## Ga2MoNb2 (space group #127)
r2SCAN meta-GGA results
calculated electronic band gap: 0.00 eV

## Co8RhTi3 (space group #10)
PBEsol+SOC results
calculated electronic band gap: 0.00 eV

## B2CoLaRu (space group #119), (1 0 0) slab, 9.4 Å thick film
HISS+SOC results
calculated electronic band gap: 0.00 eV

## IrNiSrZn, slab model of the (11-20) surface, ≈8 Å thick, Ir → Pt substitution at the outermost Ir sites
r2SCAN-L results
calculated electronic band gap: 0.00 eV

## Ba3Ta2TiO9 (space group P-3m1)
HSE06 hybrid DFT results
calculated electronic band gap: 0.00 eV

## HHgI (space group #1), 2D slab, N = 2 layers
HSE06+D3 results
calculated electronic band gap: 2.50 eV

## In2Pt2Sr (space group #12)
BLYP results
calculated electronic band gap: 0.00 eV

## Co2Y2Zn (space group #71)
HISS results
calculated electronic band gap: 0.00 eV

## CoMn4Ti5 (space group #123), (1 1 0) slab, 8.3 Å thick film
BLYP results
remark: doubtful
calculated electronic band gap: 0.00 eV

## KLiSbTl (space group #160), (11-20) slab, 7.1 Å thick film
HSE06 hybrid DFT results
calculated electronic band gap: 0.71 eV

## Ir2Si2Tb (space group #139), (1 0 0) slab, 8.1 Å thick film
HSE06 hybrid DFT results
calculated electronic band gap: 0.00 eV

## MgLaSc2Pd4 (space group R-3m), (11-20) surface, 11.4 Å film
HSE06 hybrid DFT results
calculated electronic band gap: 0.00 eV

## GaRu4Ta2Zr (space group #12)
HSE06 hybrid DFT results
calculated electronic band gap: 0.00 eV

## Au2Zr (space group #139), (1 1 0) slab, 12.5 Å thick film
DFT (PBEsol) results
calculated electronic band gap: 0.00 eV

## ordered Cd0.5Zn0.5O (space group #33), (1 0 0) slab, 11.8 Å thick film
HSE06 hybrid DFT results
calculated electronic band gap: 1.76 eV

## IrGa2O6 (space group Pnnm)
HSE06 hybrid DFT results
calculated electronic band gap: 0.00 eV

## La2LiO6Sb (space group #14)
HSEsol+SOC results
calculated electronic band gap: 5.98 eV

## Hf2PSe2 (space group R-3m), sheet, 1 layer
OFR2 results
calculated electronic band gap: 0.00 eV

## GaAlSSe2 (space group Cc)
r2SCAN meta-GGA results
calculated electronic band gap: 2.72 eV

## MoSc2Si2 (space group #127), (1 0 0) slab, 13.3 Å thick film
DFT-LDA results
calculated electronic band gap: 0.00 eV

## BCu2Se3 (space group #36)
BEEF-vdW results
calculated electronic band gap: 0.00 eV

## TaNb3Co8Ga4 (space group Pm-3m)
DFT (PBEsol) results
calculated electronic band gap: 0.00 eV

## Mg2N3Nb (space group #15)
HSE06 hybrid DFT results
calculated electronic band gap: 2.31 eV

## Ga4SSe4Te (space group #25)
HSE06 hybrid DFT results
calculated electronic band gap: 2.65 eV